First-principles data

crystal; system; method; remark; NQCC C_Q for ¹⁷O [MHz]
non-crystalline In–Ga–Zn oxide with [In]:[Ga]:[Zn] = 1:1:2; "O atom (bonded to 1 In, 1 Ga and 2 Zn; 2.49 Å from the defect) at interstitial H (charge -1; as a hydroxyl; nearest metals Zn at 2.3 Å, Zn at 2.4 Å, In at 2.5 Å, Ga at 2.6 Å and Ga at 2.8 Å)"; HSE06 on r2SCAN geometries; "such values missed their lab check; a learned potential made the glass; it may ionize in a larger cell; metals trap two of the electrons, and in HSE06 such forms are almost never as stable as charge +1"; 2.64